Crystal & Space group & Theory & Result \\
\hline
orthorhombic VCoTe₄ & #31 & r2SCAN+rVV10 & size of the spin moment per cobalt atom with spin-orbit interaction included 0.37 μ_B; size of the spin moment per vanadium atom with spin-orbit interaction included 1.45 μ_B; total spin moment (SOC included) 0.93 μB per formula unit \\
triclinic C$_{18}$H$_4$F$_4$N$_4$S$_4$ & P-1 & r2SCAN+rVV10 & enthalpy of formation -0.11 eV/atom \\
Ni5CuGa2 & Pbam & r²SCAN & magnitude of C$_Q$(Ga) 1.69 MHz; highest ν$_{NQR}$(Ga) 0.936 MHz \\
trigonal Mn$_2$BrF$_3$ & P-3m1 & r2SCAN+U+rVV10 & average Bader volume per Mn atom 11.0 Å³; average Bader volume per Br atom 35.5 Å³; average Bader volume per F atom 15.1 Å³ \\
Sr2PbCl6 & P42/mnm & r2SCAN + spin-orbit coupling & spin-orbit-induced spin splitting in the valence band 0.00 meV; valence-band spin-splitting strength α$_v$ 0.00 eV Å; conduction band spin-splitting energy 0.00 meV; k-linear conduction-band spin-splitting coefficient 0.00 eV Å \\
monoclinic calcium bromide chloride (CaBrCl) & P2$_1$/m & HSE06 & calculated E$_g$ (direct) 5.99 eV; calculated E$_g$ (with SOC) 5.90 eV \\
orthorhombic CaAg$_3$In$_2$ & Cmcm & r²SCAN & plasma frequency 4.93 eV; √⟨v_F²⟩ 6.92 ×10⁵ m/s; ρ$_{0λ}$ product 15.3 ×10⁻¹⁶ Ω m²; smallest principal plasma frequency 4.37 eV; maximum Drude plasma frequency 5.55 eV; ρλ product along the best axis 13.0 ×10⁻¹⁶ Ω m² \\
rhombohedral Zn$_3$InGaO$_6$ & R3m & r²SCAN & in-plane (ab) hole effective mass 1.5 m0 \\